Computed values

formula	symmetry	case	method	result
MgSe₂	#140	-	DFT-PBEsol	DOS within ~0.2 eV of E_F 0.151 states/eV per atom
LaYGaZn	#216	in the LaYGaAl lattice	r²SCAN+D3(BJ)	DOS within ~0.2 eV of E_F 0.757 states/eV per atom; ⟨v_F⟩ 3.300 10⁵ m/s